La$_2$Ru$_2$GeSi [#99], at 2 GPa | MS-PBEl | mean atomic volume: 21 Å³ per atom
ordered Cd$_{0.5}$Zn$_{0.5}$Te [#25], +1% biaxial strain parallel to (001) | r2SCAN | total energy per atom referenced to zero strain: 1.005 meV per atom | average in-plane normal stress (+ tensile, − compressive): 0.500 GPa
Cu$_2$Ga$_2$STe$_3$ [#5] | PET-MAD-S 1.6 (machine-learned potential) | bulk modulus K: 57 GPa
In$_3$GaSe$_2$S$_2$ [#160], +1% biaxial strain parallel to (0001) | r2SCAN+D3(BJ)-ATM | total energy per atom referenced to zero strain: 1.671 meV per atom | average in-plane normal stress (+ tensile, − compressive): 0.974 GPa
ScCuSnS3 [Cmc21] | r2SCAN | orientationally averaged effective hole mass (harmonic average): 1.230 m0
wurtzite GaN [P63mc], -1.2% uniaxial strain along [11-20] | PET-OMat-S (machine-learned potential) | total energy per atom referenced to zero strain: 1.550 meV per atom | longitudinal stress in uniaxial tension (+) or compression (−): -3.584 GPa
scandium aluminum nitride (Sc$_2$AlN$_3$) [#15] | r2SCAN (remark: without LO-TO splitting) | highest phonon wavenumber at q = 0 (without LO–TO splitting): 699 cm^-1
MgCd$_3$S$_3$Se [#156], -1.2% biaxial strain parallel to (0001) | r2SCAN | min. optical phonon freq. at Γ (imag. as negative): 31.37 cm^-1 | ⟨ε$_∞$⟩: 5.146 | direction-averaged n(0): 2.268
intermetallic Ag$_2$CuAl$_9$ [#164] | PBEsol | min. optical phonon freq. at Γ (imag. as negative): 47.89 cm^-1 | basal-plane ρ$_e$-ph at 300 K: 8.717 μΩ·cm | phonon-induced electrical resistivity in the c direction at 300 K: 8.809 μΩ·cm | dimensionless electron–phonon coupling λ$_{el}$-ph: 0.621 | electronic mean free path at T = 300 K: 8.367 nm
molybdenum silicide (Mo$_2$Si) [#162] | PET-OMAD-S (machine-learned potential) | mean atomic volume: 17 Å³ per atom
K$_3$NaN$_4$Cl$_2$ [#8] | PBEsol | DOS near E$_F$ (about ±0.2 eV): 0.528 states/eV per atom
calcium magnesium oxide (Ca$_2$MgO$_3$) [#71] | PBEsol (remark: doubtful: two programs disagree under PBEsol) | static k value: 44